With r2SCAN0, we obtain for Hf3ZrSe4H8 (R3m) (remark: doubtful: it includes the strain energy of another functional's geometry) an alloy formation enthalpy from the R3m parent compounds HfSeH2 and ZrSeH2 of -0.340 meV/atom.